wolfram (space group Im-3m), ordered substitutional alloy with Hf occupying 1/16 of the W sites, neutral W15Hf supercell, space group Pm-3m; r²SCAN; mean lattice constant a (of the host's cell): 3.181 Å
aluminium nitride (space group P6_3mc), ordered substitutional alloy with O occupying 1/8 of the N sites, wurtzite structure, neutral Al8N7O cell of symmetry P1; r²SCAN (remark: a metastable form, as the cell has a lower one with no load); mean lattice constant a (of the host's cell): 3.104 Å; mean lattice constant c (of the host's cell): 5.051 Å; mean cell angle α (of the host's cell): 89.12 degrees; mean cell angle β (of the host's cell): 90.89 degrees; mean cell angle γ (of the host's cell): 120.22 degrees; magnetic moment of O: 0.10 μB
Cu (space group Fm-3m), ordered alloy with Zn on 1 of 16 Cu sites, neutral Cu15Zn cell of symmetry Im-3m; RPBE; mean lattice constant a (of the host's cell): 3.686 Å
titanium(III) nitride (space group Fm-3m), ordered substitutional alloy with P occupying 1/8 of the N sites, neutral Ti8N7P cell of symmetry Fm-3m; RPBE; mean lattice constant a (of the host's cell): 4.383 Å